Calculated properties

According to r2SCAN meta-GGA, Bi8Ni8O23 (#31) has a formation energy of -1.13 eV/atom.
According to r2SCAN meta-GGA, ordered Ta0.5Nb0.5N (#187) has a formation energy of -1.33 eV/atom.
At the r2SCAN meta-GGA level, Li2AlC (#160) (NSP calculation) shows a formation energy of 0.01 eV/atom.
According to rev-vdW-DF2, Mo2N (#166) has a formation energy of -0.36 eV/atom. When Mo2N (phase not stated) is measured, the formation enthalpy is -19.5 kcal/mol, or -0.2819 eV/atom (298 K).